intermetallic VW4Cr5 (space group P4/mmm) / r²SCAN / average Bader charge of V 0.60 e / average Bader charge of W -0.30 e / average Bader charge of Cr 0.12 e
AgHgGaBr4 (silver mercury gallium bromide) (space group I-4) / r2SCAN+rVV10 / conduction-band density-of-states effective mass 5.8 m_0 / effective density of states at the conduction band edge at 300 K 3.5e+20 per cm³ / spacing of the two lowest CBs 0.98 eV / hole mass 0.63 m_0 / hole DOS effective mass 0.69 m_0 / 300 K effective density of valence-band states NV 1.4e+19 per cm³